Computed values

tetragonal Al4Ca [I4/mmm, No. 139], rearranged defect that started as N on the Al site, begun on the 4d Al site; r²SCAN (remark: a host atom left its site as it relaxed); relaxation volume in a 180-site supercell -16.3 Å^3; separation between the defect atom and its nearest Al neighbour 1.88 angstrom; displacement of the N defect atom from its original site 1.46 angstrom
amorphous indium gallium zinc oxide with an atomic ratio of In:Ga:Zn = 4:1:1, O atom (bonded to 2 In, 1 Ga and 1 Zn at 1.82 to 2.30 Å), defect-free, quenched sample 6; LAK on r2SCAN geometries (remark: such values missed their lab check; a learned potential made the glass); C_Q(¹⁷O) -1.79 MHz
amorphous indium gallium zinc oxide with an atomic ratio of In:Ga:Zn = 3:1:1, Ga atom (bonded to 4 O at 1.85 to 1.91 Å), defect-free, quenched sample 8; r2SCAN with semicore states (remark: such values missed their lab check; a learned potential made the glass; the sign means little, as η is near 1); ⁷¹Ga quadrupolar coupling constant C_Q -16.0 MHz
wurtzite ZnO in which Li replaces 4.17% of the cations and 2.08% of the O sites are left vacant for charge compensation, stress-free, one quasi-random Zn46Li2O47 cell, lowest unconstrained path found for polarization reversal in 48 formula units; r²SCAN (remark: not checked against measurements); energy barrier for polarization reversal 52.8 meV per formula unit
CH3CH2I* dissociation to CH3CHI* + H* on O/Mo(110) with 10.7 O atoms/nm², 1.12 nm² cell; rev-vdW-DF2 (remark: this method missed its lab check on clean surfaces' barriers; the layer has a lower arrangement that the search missed; the layer rearranges into a higher form than its reference, and a lower one may exist; further bonds break past the saddle); activation energy from the adsorbed reactant 1.17 eV
hexagonal TaN [P-62m, No. 189], vacancy-assisted Rh migration, on Ta's site, paired with a vacancy of Ta; r²SCAN (remark: not checked against measurements; may not be converged with the cell's size); solute–vacancy binding energy (positive = attractive) -0.04 eV
As vacancy near the As-terminated In0.5Ga0.5As(001)/Al2O3 interface, 1.1 Å into the In0.5Ga0.5As from interface 1, the upper As-terminated (001) face of In0.5Ga0.5As against Al2O3; HISS (remark: one site in one model; shallow levels aren't counted); preferred charge state in the p-type limit (Fermi level at the In0.5Ga0.5As VBM) 3 e; thermodynamically stable charge state at E_F = E_CBM in In0.5Ga0.5As 1 e
all-amorphous HfO2-on-InGaZnO4 stack, O vacancy (charge 0; 2.4 Å into the amorphous InGaZnO4 from the interface; nearest its centre are In at 1.8 Å, In at 2.4 Å and O at 2.5 Å) in a stack; PBEsol on HSE06 geometries (remark: atoms' shifts narrowly missed their lab check; one small model of the interface; includes a wider rearrangement of the stack; atoms move off their sites); defect-induced ΔE_B(O 1s) (initial state, one atom 3.2 Å from the defect center, lower of 2 distinct values there) -0.29 eV; defect-induced O 1s core-level binding energy shift (initial-state approximation, single atom at 3.2 Å from the defect centre, higher-valued of 2 groups there) -0.19 eV; change in initial-state Ga 2p binding energy caused by the defect at one atom 3.2 Å from its centre 0.18 eV; defect-induced ΔE_B(O 1s) (initial state, one atom 3.4 Å from the defect center, lower of 2 distinct values there) -0.54 eV; defect-induced O 1s core-level binding energy shift (initial-state approximation, single atom at 3.4 Å from the defect centre, higher-valued of 2 groups there) -0.22 eV; defect-induced ΔE_B(O 1s) (initial state, one atom 3.5 Å from the defect center, lower of 2 distinct values there) -0.47 eV
transfer of one hydrogen atom from CH3CH2I* to the surface, leaving CH3CHI*, on Rh(111) initially covered with 1.9 EtCp groups/nm², 1.57 nm² cell; RPBE//rev-vdW-DF2 (remark: not checked against measurements); ΔE_r (each adsorbed species calculated separately) 0.84 eV
reaction C2H6* → 2 CH3* on Al/Cu-terminated η2-CuAl(001) (axes b < c < a); rev-vdW-DF2; d(C–C) at the saddle point for the bond being cleaved 2.33 angstrom; ν_imag of the transition state (magnitude, slab frozen) 596 cm-1; net Bader charge of the adsorbate at the transition state -0.42 e; ZPVE correction to the forward barrier height -0.17 eV
gas-phase reaction Rh(Me-amd)(CO) + PH3 → RhH(Me-amd)(PH2)(CO), Me-amd: N,N'-dimethylacetamidinate; ωB97X-D3(BJ) (remark: the bond is only partly broken in the product); interatomic distance of the former P–H bond in the product 1.73 angstrom; Mayer's bond order for the ruptured phosphorus-hydrogen bond in the reaction product 0.47; newly formed Rh–P bond distance in the product 2.32 angstrom; product Mayer bond order for the newly created Rh–P bond 0.78; newly formed Rh–H bond distance in the product 1.60 angstrom; product Mayer bond order for the newly created Rh–H bond 0.56
reaction SiH2OCH(CH3)2* → CH3CH(CH3)O* + SiH2* on Si/Ti-terminated C54-TiSi2(131) (axes a < b < c); harmonic transition-state theory on optB88-vdW//rev-vdW-DF2 (remark: the same calculation in rev-vdW-DF2 missed its lab check on barriers); log10 k_f(200 °C) in s⁻¹ 10.7; log10 k_f(300 °C) in s⁻¹ 11.1; log10 k_f(400 °C) in s⁻¹ 11.4; log10 of the reverse rate constant in s⁻¹ at 300 °C, per site at unit coverages 7.5
the reaction HI* → H* + I* on Ru(0001) precovered with 6.9 Cl per nm², 1.02 nm² cell; harmonic transition-state theory on RPBE//rev-vdW-DF2 (remark: the reactant is unbound in this method, so this means little); log10 k_f(200 °C) in s⁻¹ 11.0; log10 k_f(300 °C) in s⁻¹ 11.4; log10 k_f(400 °C) in s⁻¹ 11.7
diamond cubic Si [Fd-3m], In on Si's site next to interstitial Fe, net spin 4 μB at charge +1 and 3 μB at charge 0; HSE06 (remark: from an extrapolated curve; such barriers missed their lab check, and real ones can be far lower); hole capture barrier E_b (classical, CCD, initial charge state q = 0) 0.03 eV
α-cristobalite SiO2(101) with 4.9 single silanols per nm², reaction O-BCl2* + H2 → O-BHCl* + HCl (co-reactant's ligand exchange; following O-H* + BCl3 → O-BCl2* + HCl; the grafted B is bonded to one O of the surface), 1.63 nm² cell; transition-state theory on r2SCAN+rVV10 (remark: this method missed its lab check on barriers); decadic logarithm of the rate of passage over the barrier (s⁻¹ per empty site) starting from gas at 1 Torr and 100 °C -17.5; decadic logarithm of the rate of passage over the barrier (s⁻¹ per empty site) starting from gas at 1 Torr and 200 °C -13.0; decadic logarithm of the rate of passage over the barrier (s⁻¹ per empty site) starting from gas at 1 Torr and 300 °C -10.1; decadic logarithm of the rate of passage over the barrier (s⁻¹ per empty site) starting from gas at 1 Torr and 400 °C -8.0
the reaction SiH3Cl* → SiH2Cl* + H* on Co/Si-terminated CoSi(100) precovered with 8.5 Cl per nm², 1.17 nm² cell; r2SCAN+rVV10//rev-vdW-DF2 (remark: the same calculation in rev-vdW-DF2 missed its lab check on clean surfaces' barriers; the surface itself rearranges; the slab's lower magnetic state isn't used; it binds differently on the clean surface); TS energy shift, covered minus clean surface, gas-referenced 1.83 eV
the aqueous equilibrium [Co(C2H3N3)2(H2O)4]²⁺ ⇌ [Co(C2H2N3)(C2H3N3)(H2O)4]⁺ + H⁺, ligand, in any protonation state: 1,2,4-triazole; r2SCAN-D4/SMD//B3LYP-D4 with 12 explicit outer waters (remark: the same calculation in ωB97M-V/SMD missed its lab check; the method's mean absolute error on like measurements is 2.6 log units); −log K_a at 25 °C 5.9
rearranged form of fluorinated β-Ga2O3(010), with terminal F and bridging F, recoil ejection of O from the surface, kick along the outward normal to the O atom, which has 3 O-Ga bonds to the surface and lies 1.75 Å below the highest atom, 1.37 nm² cell at 0 K, one trajectory after a recoil of 9.664 eV; r2SCAN molecular dynamics; upward displacement of the O atom at 5.08 fs 0.54 angstrom; upward displacement of the O atom at 10.68 fs 1.07 angstrom; upward displacement of the O atom at 16.34 fs 1.51 angstrom; upward displacement of the O atom at 25.75 fs 2.03 angstrom; upward displacement of the O atom at 38.05 fs 2.54 angstrom; upward displacement of the O atom at 53.85 fs 3.04 angstrom
Ga-Zn-O in the amorphous phase (Ga:Zn at. ratio 5:1), Ga atom (bonded to 4 O; 3.79 Å from the defect) at interstitial H (charge +1; as a hydroxyl; nearest metals Ga at 2.4 Å, Ga at 2.5 Å, Ga at 2.9 Å, Ga at 3.1 Å and Zn at 3.3 Å); LAK on r2SCAN geometries (remark: such values missed their lab check; a learned potential made the glass); ⁷¹Ga quadrupolar coupling constant C_Q 31.7 MHz
combined attack of HF and H3O⁺ on a Si(OH)3-GeH3 cluster representing SiGe with Si–Ge bond rupture in aqueous medium, 3 further explicit waters, etchant at 1 mol/L, its parts already together, associative path; ωB97M-V/SMD//B3LYP-D4 (remark: this method missed its lab check); product complex (PC) electronic energy relative to infinitely separated reactants -163.9 kJ mol⁻¹
HfZrO4 [Pc, No. 7], Al–C defect pair (AlZr–CO), polar orthorhombic phase, Hf and Zr in alternate (001) planes, charge 0, spin 1/2, on the O site with 1 Hf and 2 Zr at a mean 2.11 Å, about C1 symmetry; PBEsol on HSE06 geometries; total spin-up minus spin-down population of the Al atoms 0.01 electrons; total spin-up minus spin-down population of the C atoms 0.70 electrons; total spin-up minus spin-down population of the Hf atoms 0.03 electrons; total spin-up minus spin-down population of the O atoms 0.23 electrons; total spin-up minus spin-down population of the Zr atoms 0.03 electrons
4H-SiC(0001) passivated with one OH group per surface silicon, band of the torsion of OH bonded to Si (mixed with the bend of OH bonded to Hf and Si; one mode per cell) at the reacting site after the step O-H* + HfCl4 → O-HfCl3* + HCl, 1.0 nm² cell; PBEsol (remark: not checked against measurements; an idealized termination; the product may have lower forms; rough, from few k-points); total in-plane IR intensity per cell (both components added) 57 km/mol
trigonal Ni2Al3 [P-3m1, No. 164], vacancy-assisted Rh migration, on Al's site, paired with a vacancy of Al; optB86b-vdW on r2SCAN geometries (remark: the same calculation in r2SCAN missed its lab check); activation energy for diffusion with a frozen-in vacancy concentration 0.94 eV
amorphous HfO2 on amorphous In3GaZn2O8, Hf atom (bonded to 5 O at 2.00 to 2.19 Å and 1 N at 2.17 Å; bonded to the added N; 1.5 Å into the amorphous HfO2 from the interface) at N on O's site with added H (charge 0; 0.9 Å into the amorphous In3GaZn2O8 from the interface) in a stack; PBEsol ΔSCF on HSE06 geometries (remark: atoms' shifts narrowly missed their lab check; one small model of the interface; the frozen core made Hf's shifts 21% too large in test molecules); defect-induced shift in the Hf 4f binding energy of the same atom -0.04 eV; initial-state Hf 4f binding energy shift relative to the same atom in the defect-free structure 0.01 eV; Hf 4f ΔBE, final-state part (with defect minus without, same atom) -0.05 eV
hexagonal Al3Ir [P63/mmc, No. 194], freestanding [2-1-10]-oriented nanowire, 0.85 nm in diameter,, 16 atoms per repeat, as Al12Ir4; r²SCAN; proportion of bulk bonds up to 3.06 Å long missing from the unrelaxed as-cut structure 29 %; fraction of undercoordinated atoms in the ideal bulk-cut structure 88 %
GaP, Os at the Ga position (OsGa), charge +1; r²SCAN (remark: such values missed their lab check, which had only other elements; one k-point can split like atoms by about 0.3 eV); initial-state P 2p core-level shift (CLS) in binding energy vs. pristine bulk, mean over 4 atoms 2.3 Å from the defect centre 0.72 eV; initial-state Ga 2p core-level shift (CLS) in binding energy vs. pristine bulk, mean over 11 atoms 3.9 Å from the defect centre 0.29 eV
N on C's site near the interface of SiO2 on the polar faces of 4H-SiC, 1.5 Å into the 4H-SiC from interface 1, the Si face, (0001), of 4H-SiC against SiO2, at a site bonded to 4 Si, Fermi level at the VBM of 4H-SiC, against N2 molecules and graphite; HSE06 (remark: one site in one model; not checked against measurements); defect formation energy in charge state +1 -2.43 eV; defect formation energy in charge state 0 0.66 eV; defect formation energy in charge state -1 4.08 eV
gas-phase dissociative electron attachment e⁻ + BH(tBu)2 → BH(tBu) + tBu⁻; PBE0-D3(BJ)//ωB97X-D3(BJ) (remark: not checked against measurements); 0 K thermochemical threshold energy 4.00 eV
cubic CoAl [Pm-3m, No. 221], freestanding [100]-oriented nanowire, 2.11 nm in diameter,, 88 atoms per repeat, as Al44Co44; r2SCAN on rescaled PBEsol geometries (remark: not checked against measurements); per-atom excess energy E_exc vs. bulk (0 K) 0.343 eV/atom; excess energy per unit nominal surface area at 0 K 2.59 J/m2
a-SiOₓ (x = 1.5, Si44O66 model), reaction Si-O + NH3 → Si-NH2 + H-O of one molecule with one Si-O bond, at one 1.63 Å bond picked for a low transition state, with the attacked Si bonded to 3 O and 1 Si, and the leaving O to 2 Si at an angle of 157° to the bond; r2SCAN+rVV10 (remark: this method missed its lab check on reaction energies; the glass is a bond-switching model); ΔG of reaction at 25 °C, 1 bar per gas 1.10 eV; ΔG of reaction at 400 °C, 1 bar per gas 1.73 eV; ΔG of reaction at 900 °C, 1 bar per gas 2.51 eV
reaction Ir(EtCp)(cod)* → Ir(cod)* + (EtCp)* on Ir(211) precovered with 7.7 NH per nm², 1.82 nm² cell, cod: 1,5-cyclooctadiene; rev-vdW-DF2 (remark: this method missed its lab check on clean surfaces' barriers; an adsorbed state may be short-lived; the saddle has no imaginary mode on a rigid slab; DFT didn't follow the whole path); activation energy from the adsorbed reactant 1.17 eV
the reaction SiH3N(CH3)2* → N(CH3)2* + SiH3* on Ni/Si-terminated NiSi(111) precovered with 1.9 acac per nm², 1.54 nm² cell, acac: acetylacetonate; RPBE//rev-vdW-DF2 (remark: no saddle, and the path may rise further); E_max(proposed path) − E(gas-phase reactant) 1.14 eV